Simulation summary

| Crystal | Space group | System | Theory | Remark | Result |
|---|---|---|---|---|---|
| ZnNi5 | P-62m | - | PBEsol+DMFT | - | highest long-lived on-site d-electron moment in the paramagnetic (PM) phase 0.252 μ_B; maximum instantaneous local moment of a d shell 1.012 μ_B; quasiparticle mass enhancement 2.109 |
| FeIr₄ | C2/m | (001)-plane biaxial strain: -3%, cell clamped out of plane | PBEsol+DMFT | - | highest long-lived on-site d-electron moment in the paramagnetic (PM) phase 0.810 μ_B; maximum instantaneous local moment of a d shell 1.989 μ_B; quasiparticle mass enhancement 1.429 |
| MnH₂ (manganese dihydride) | I4/mmm | - | PBEsol+DMFT | not the ground state | highest long-lived on-site d-electron moment in the paramagnetic (PM) phase 1.887 μ_B; maximum instantaneous local moment of a d shell 2.563 μ_B; quasiparticle mass enhancement 4.364 |
| Y2Pd2O5 | P42/m | on the lattice of Y2Co2O5 | PBEsol+DMFT | - | highest long-lived on-site d-electron moment in the paramagnetic (PM) phase 0.000 μ_B; maximum instantaneous local moment of a d shell 0.872 μ_B |
| Rh2Pt7 | Fmmm | on the lattice of Co2Pt7 | PBEsol+DMFT | - | highest long-lived on-site d-electron moment in the paramagnetic (PM) phase 0.257 μ_B; maximum instantaneous local moment of a d shell 1.296 μ_B; quasiparticle mass enhancement 1.096 |
| VPt₃ | Pm-3m | - | PBEsol+DMFT | - | highest long-lived on-site d-electron moment in the paramagnetic (PM) phase 1.321 μ_B; maximum instantaneous local moment of a d shell 2.201 μ_B; quasiparticle mass enhancement 2.051 |
| Co6Cu | C2/m | - | PBEsol+DMFT | - | highest long-lived on-site d-electron moment in the paramagnetic (PM) phase 0.889 μ_B; maximum instantaneous local moment of a d shell 1.640 μ_B; quasiparticle mass enhancement 2.401 |
| MnAu₂Al | Pmmm | lattice parameters set to MnAu₂Ga values | PBEsol+DMFT | - | highest long-lived on-site d-electron moment in the paramagnetic (PM) phase 3.596 μ_B; maximum instantaneous local moment of a d shell 3.716 μ_B |